Calculated properties

We ran r2SCAN on Ni₉PdSb₂ (P4/mmm) and found that its per-atom electron population of the occupied Ni(3d) states is 8.9, its centroid of the occupied Ni 3d PDOS (E_F = 0) is -1.93 eV, its per-atom electron population of the occupied Pd(4d) states is 9.4, its centroid of the occupied Pd 4d PDOS (E_F = 0) is -3.39 eV, its per-atom electron population of the occupied Sb(5s) states is 1.6 and its centroid of the occupied Sb 5s PDOS (E_F = 0) is -10.96 eV.
We ran r²SCAN+rVV10 on Ba₆PSe₂Cl₃ (C2/m) and found that its per-atom electron population of the occupied Ba(5p) states is 5.9, its centroid of the occupied Ba 5p PDOS (E_F = 0) is -14.76 eV, its per-atom electron population of the occupied P(3p) states is 5.0, its centroid of the occupied P 3p PDOS (E_F = 0) is -2.30 eV, its per-atom electron population of the occupied Se(4p) states is 5.4 and its centroid of the occupied Se 4p PDOS (E_F = 0) is -3.86 eV.